Computed values

detailed balance with unit sticking on RPBE//rev-vdW-DF2 predicts that AlCpI2 adsorbed on Al-terminated D023-ZrAl3(110) (remark: the same calculation in rev-vdW-DF2 missed its lab check on binding energies; some starts fell apart, so it may be short-lived) has a log10(k_des/s⁻¹) at 200 °C of 6.8, a log10(k_des/s⁻¹) at 300 °C of 8.6 and a log10(k_des/s⁻¹) at 400 °C of 9.9.

detailed balance with unit sticking on rev-vdW-DF2 predicts that Al(dmap)Cl2 adsorbed on Al-terminated NiAl(100) (dmap: 1-dimethylamino-2-propoxide) (remark: this method missed its lab check on binding energies) has a log10(k_des/s⁻¹) at 200 °C of -8.7, a log10(k_des/s⁻¹) at 300 °C of -4.0 and a log10(k_des/s⁻¹) at 400 °C of -0.7.

detailed balance with unit sticking on RPBE//rev-vdW-DF2 predicts that Al(N(CH3)2)2(dmap) adsorbed on Al-terminated Ni2Al3(10-11) (dmap: 1-dimethylamino-2-propoxide) (remark: the same calculation in rev-vdW-DF2 missed its lab check on binding energies) has a log10(k_des/s⁻¹) at 200 °C of 9.9, a log10(k_des/s⁻¹) at 300 °C of 11.7 and a log10(k_des/s⁻¹) at 400 °C of 12.9.

detailed balance with unit sticking on r2SCAN+rVV10//rev-vdW-DF2 gives CH3C(CH2)OH adsorbed on W(110) (remark: the same calculation in rev-vdW-DF2 missed its lab check on binding energies) a log10(k_des/s⁻¹) at 200 °C of -7.1, a log10(k_des/s⁻¹) at 300 °C of -2.7 and a log10(k_des/s⁻¹) at 400 °C of 0.4.

detailed balance with unit sticking on r2SCAN+rVV10//rev-vdW-DF2 gives EtCpH on Ir(100) (EtCpH: 1-ethylcyclopentadiene) (remark: the same calculation in rev-vdW-DF2 missed its lab check on binding energies) a log10(k_des/s⁻¹) at 200 °C of -18.4, a log10(k_des/s⁻¹) at 300 °C of -11.9 and a log10(k_des/s⁻¹) at 400 °C of -7.3.

detailed balance with unit sticking on rev-vdW-DF2 gives AlF3 adsorbed on Al/Ru-terminated RuAl(110) (remark: this method missed its lab check on binding energies) a log10(k_des/s⁻¹) at 200 °C of -0.6, a log10(k_des/s⁻¹) at 300 °C of 2.3 and a log10(k_des/s⁻¹) at 400 °C of 4.3.

detailed balance with unit sticking on rev-vdW-DF2 gives adsorbed CH₃Cl on the Mo–Si-terminated t-MoSi₂(110) surface (t = tetragonal) (remark: this method missed its lab check on binding energies) a log10(k_des/s⁻¹) at 200 °C of 8.0, a log10(k_des/s⁻¹) at 300 °C of 9.2 and a log10(k_des/s⁻¹) at 400 °C of 10.0.

detailed balance with unit sticking on RPBE//rev-vdW-DF2 predicts that Si₂H₆ adsorbed on the Si-terminated HfSi(210) surface (b < c < a) (remark: the same calculation in rev-vdW-DF2 missed its lab check on binding energies; an adsorbate has partly split) has a log10(k_des/s⁻¹) at 200 °C of 7.6, a log10(k_des/s⁻¹) at 300 °C of 9.4 and a log10(k_des/s⁻¹) at 400 °C of 10.6.

detailed balance with unit sticking on optB88-vdW//rev-vdW-DF2 predicts that CH3N(CH3)CH2CHCH2 adsorbed on Al/Cu-terminated θ-CuAl2(101) (remark: the same calculation in rev-vdW-DF2 missed its lab check on binding energies) has a log10(k_des/s⁻¹) at 200 °C of 3.8, a log10(k_des/s⁻¹) at 300 °C of 6.4 and a log10(k_des/s⁻¹) at 400 °C of 8.3.

detailed balance with unit sticking on RPBE//rev-vdW-DF2 gives CpH adsorbed on Al/Cu-terminated η2-CuAl(001) (axes b < c < a) (remark: the same calculation in rev-vdW-DF2 missed its lab check on binding energies) a log10(k_des/s⁻¹) at 200 °C of 11.9, a log10(k_des/s⁻¹) at 300 °C of 13.0 and a log10(k_des/s⁻¹) at 400 °C of 13.7.

detailed balance with unit sticking on r2SCAN+rVV10//rev-vdW-DF2 predicts that the Al(acac)(CH₃)₂/Mo(111) adsorption complex (acac: acetylacetonate) (remark: the same calculation in rev-vdW-DF2 missed its lab check on binding energies) has a log10(k_des/s⁻¹) at 200 °C of -22.6, a log10(k_des/s⁻¹) at 300 °C of -15.1 and a log10(k_des/s⁻¹) at 400 °C of -9.9.

detailed balance with unit sticking on rev-vdW-DF2 gives the CH₃CCH adsorbate on the Si/Ti-terminated Ti₅Si₃(0001) facet (remark: this method missed its lab check on binding energies; the program warned about an electronic state) a log10(k_des/s⁻¹) at 200 °C of -27.3, a log10(k_des/s⁻¹) at 300 °C of -19.4 and a log10(k_des/s⁻¹) at 400 °C of -13.8.